## amorphous SiO2 with 4.1×10¹⁴ OH/cm², trimethylamine adsorbed, cell footprint 1.45 nm²
HSE06-D3(BJ)//r2SCAN+rVV10 results
remark: not checked against measurements; one patch of a glass that a learned potential made; the slab has a lower form
adsorption energy of the intact molecule, negative when bound: -1.04 eV

## amorphous InGaZnO4, Zn atom (bonded to 4 O; 3.44 Å from the defect) at an O vacancy (charge +2; the missing O was bonded to 2 Ga and 1 Zn; nearest metals Ga at 2.1 Å, Zn at 2.2 Å, Ga at 2.6 Å, Zn at 3.0 Å and In at 3.2 Å)
DFT-r2SCAN results
remark: such values missed their lab check; a learned potential made the glass; the sign means little, as η is near 1
⁶⁷Zn quadrupolar coupling constant C_Q: 16.3 MHz
quadrupole asymmetry parameter η: 0.92

## bare Ru(0001), reaction Hf(NMe2)4 → C8H23HfN4* + H* (by C-H scission; Hf(NMe2)4 = tetrakis(dimethylamido)hafnium) at a full inhibitor layer of trimethoxy(propyl)silane (bound by Si(nPr)(OMe)3 → SiC6H15O3* + ½ H2; 1.9 per nm²), less one molecule per cell,, 1.57 nm² cell, gas at 10 Pa
transition-state theory on r2SCAN+rVV10 results
remark: not checked against measurements; an unconfirmed saddle; with estimated vibrations
Arrhenius parameter E_a for the rate constant from the adsorbed state at 250 °C: 0.27 eV
log10 of the first-order pre-exponential factor for reaction of the adsorbed species in s⁻¹ at 250 °C: 13.1
log10 k_fwd (k_fwd in s⁻¹, adsorbed reactant) at 250 °C: 10.5
log10(k_−1/s⁻¹) for the reverse step at 250 °C: 5.4
base-10 logarithm of the reactive sticking coefficient, 250 °C: 0.0